Calculated properties

compound; space group; theory; remark; formation energy [eV per atom]
AsBi₃P₂; Cm; LDA; -; 0.17
AsPO4; Cmcm; r²SCAN; -; -1.78
TiAuIn2; P4/mmm; r²SCAN; -; -0.28
Zr₂MgO₅; Cmcm; mBEEF; -; -3.56
Zn3CdO2SeS; P1; r²SCAN; -; -1.13
Al₂Cu₂Zn₂ZrHf; P-4m2; TM; doubtful: it includes the strain energy of another functional's geometry; -0.23
CuAgCl₆; P312; r²SCAN; -; -0.33
NaAcPb2Se2S2; Imm2; PBEsol; -; -1.16
RbK4AgO2Te; P4/mmm; HSE06; -; -1.03
W₃Nb; Fm-3m; PET-OMAD-S (machine-learned potential); -; -0.04
Ag3NbS4; P-43m; PBEsol; -; -0.48
Sn₂SrCs₂SeS₃; Cm; PET-MAD-S 1.6 (machine-learned potential); -; -1.29